Simulation summary

tetragonal Mg$_5$RhAg (P4/mmm) by HSE12s => bulk modulus B$_0$ 57 GPa
Ga3AsBi2 (P4/mmm) by PET-OMAD-S (machine-learned potential) => bulk modulus B$_0$ 53 GPa
orthorhombic Ag$_2$NiGeSe$_4$ (Pmn2$_1$) by SevenNet-0 (machine-learned potential) => bulk modulus B$_0$ 47 GPa
tetragonal HfRhNiZn (I$\bar{4}$m2) by PET-OMat-S (machine-learned potential) => bulk modulus B$_0$ 166 GPa